Simulation summary

| Crystal | Case | Method | Remark | ⁶⁹Ga isotropic hyperfine coupling [MHz] | ⁶⁹Ga anisotropic hyperfine parameter b (A∥ = a + 2b) [MHz] |
|---|---|---|---|---|---|
| beta-Ga2O3 | strontium-on-gallium substitution (Sr_Ga), charge +1, spin 1, on the Ga site with 6 O at a mean 2.00 Å, about Cs symmetry, nucleus: Ga with 6 O at 1.93 to 2.07 Å, 2.07 Å from the atom with the most spin, mean of 2 alike | HSE06 | a lower, rearranged state exists; the isotropic part lacks core polarization | -17.0 | 0.28 |